| Compound | Space group | System | Theory | Remark | Isotropic part of the ²⁹Si hyperfine tensor [MHz] | ²⁹Si anisotropic hyperfine parameter b (with A∥ = a + 2b) [MHz] |
|---|---|---|---|---|---|---|
| diamond cubic Si | Fd-3m | interstitial Cd, charge +1, spin 1/2, about Td symmetry, nucleus: Si with 4 Si at 2.36 Å, 7.08 Å from the atom with the most spin, mean of 4 alike | r2SCAN on HSE06 geometries | this charge is never the stable one; probably depends on the cell's size; the isotropic part lacks core polarization | -4.47 | -0.02 |